Simulation summary

ScAl53N54 (scandium aluminum nitride) in #146 was studied in r²SCAN, where its formation energy equals -1.63 eV per atom. Within r2SCAN+D4, TaTeS(0001) in #164 is found to have a work function of 4.22 eV. Within HSE06, Ca2Zr3O8 in C2/m is found to have a theoretical least direct gap of 5.57 eV, a density of 4.31 g/cm³ and an energy above competing phases of 40 meV/atom. Within r²SCAN, Hf5O2N5 in #12 is found to have a density of 11.88 g/cm³, an energy above competing phases of 57 meV/atom, a cohesive energy of 7.49 eV/atom and a states at Fermi level of 0.08 per eV per atom. Th2CN in #166 was studied in PBEsol, where its formation energy equals -0.98 eV per atom. Ba2LaNbO6 (barium lanthanum niobium oxide) in #12 was studied in r2SCAN+rVV10, where its formation energy equals -3.36 eV per atom. Within r²SCAN, Nd2HgO4 (neodymium mercury oxide) in #12 is found to have an energy to give off O2 of 2.60 eV per molecule and a mass that the first step gives off as O2 of 2.9 %. The (101) surface of Sc3S4 in C2/m was studied in r²SCAN, where its surface energy equals 0.63 J/m². SnCsIO6 in #149 was studied in r2SCAN+rVV10, where its volume equals 18.1 Å³ per atom. CuInMo2O8 (copper indium molybdenum oxide) in #15 was studied in DD-r2SCANH with spin-orbit coupling, where its theoretical band gap equals 1.04 eV. BiNi2InO6 (bismuth nickel indium oxide) in #146 was studied in r²SCAN, where its largest atomic moment equals 1.59 μB, its magnetisation equals 0.00 T, its size of the spin polarisation at Fermi level equals 17 % and its lead of parallel spins over the best other order equals -69 meV per magnetic atom. Y2BC in #12 was studied in vdW-DF3-opt2, where its theoretical band gap equals 0.00 eV. CoBa2Si2O7 in #113 (ion: Cu, by: interstitial, directions: 1) was studied in a learned potential (on structures that it relaxed and DFT didn't), where its migration barrier for interstitial Cu along the easiest path, by a learned potential equals 0.517 eV. Within r²SCAN, the (100) surface of Hf2ZrAs in Cmcm is found to have a surface energy of 2.00 J/m². Within optB86b-vdW, InAsTe3 in #11 is found to have a magnetic moment of 0.00 μB per atom. Within HSE06, Hg4MnAl2Te8 (mercury manganese aluminum telluride) in #119 is found to have a theoretical band gap of 1.43 eV. Within r²SCAN, the (102) surface of Hf2Cu2In in P42/mnm is found to have a work function of 4.01 eV. Within r2SCAN0, Y16Al15VO48 (yttrium aluminum vanadium oxide) in #2 is found to have a density of 5.45 g/cm³ and an energy above competing phases of 3 meV/atom. OsSn7Zn8Cu8Ag8Se32 in #82 was studied in HSEsol, where its volume equals 23.8 Å³ per atom. In experiments on InTi3N (Pm-3m), the density is 6.15 g/cm³ (cubic, X-ray density). Within r²SCAN, antiperovskite InTi3N is found to have a density of 6.13 g/cm³, a cohesive energy of 5.22 eV/atom and a states at Fermi level of 0.416 per eV per atom. Within r²SCAN, LuAlO3 in Pnma is found to have an elongation of the equilibrium shape of 1.05, a flatness of the equilibrium shape of 1.06, a mean surface energy of the equilibrium shape of 1.77 J/m² and a formation energy of a 5 nm particle of -3.465 eV per atom. Within r²SCAN, La3GaO6 (lanthanum gallium oxide) in #36 is found to have a density of 6.13 g/cm³, an energy above competing phases of -7 meV/atom and a cohesive energy of 6.50 eV/atom. Within r²SCAN, a dilute Co solute in η-Hf3N2 in R-3m is found to have a heat of solution of Co of 1.64 eV, a heat of solution of Co at saturation of 2.47 eV and a change of volume by one atom of Co of 9.7 Å³. HfZr2O in Pnna was studied in r2SCAN+rVV10, where its bulk modulus equals 149 GPa. Within r2SCAN+rVV10, C15 Pt2Ca (face: (1 1 1), rich: Pt) is found to have a surface energy of the lowest termination of (111) at the Pt-rich limit of 1.39 J/m². Measurements on YSb (Fm-3m) find a density of 5.97 g/cm³ (298 K) and a cohesive energy of 911 kJ/mol (heats of formation). Within r²SCAN, B1 yttrium antimonide is found to have a density of 5.84 g/cm³, an energy above competing phases of -309 meV/atom, a cohesive energy of 4.73 eV/atom and a states at Fermi level of 0.11 per eV per atom. Within r²SCAN, the (112) surface of ZrPt2Si2 in I4/mmm is found to have a surface energy of 1.40 J/m². LaNiTeO6 in C2 was studied in r²SCAN (remark: the magnetic order is undecided), where its magnetic moment equals 0.11 μB per atom. Within HSE06, Ca2WO5 (calcium tungsten oxide) in #14 is found to have a theoretical band gap of 4.37 eV. Within r²SCAN, MnAl31O48 (manganese aluminum oxide) in #1 (remark: the magnetic order is undecided) is found to have a magnetic moment of 0.05 μB per atom. NaAlTe2 (sodium aluminum telluride) in #122 was studied in r²SCAN, where its volume equals 33.9 Å³ per atom. A (10-12)-oriented surface of BaCuP (barium copper phosphide) in #194 was studied in RPBE, where its adsorption energy of C by RPBE equals 3.56 eV.